Computed values

When the yttrium indium telluride YInTe2 (R-3m) is calculated with SevenNet-l3i5 (machine-learned potential), the cell volume per atom is 35.6 Å3/atom.